When Al2Si2S3O3 in P1 is calculated with r2SCAN+D4 (remark: doubtful: the cell and its end members may not have kept one structure), the energy of mixing from AlSiO3 and AlSiS3 in the P-31m structure is 115.6 meV/atom.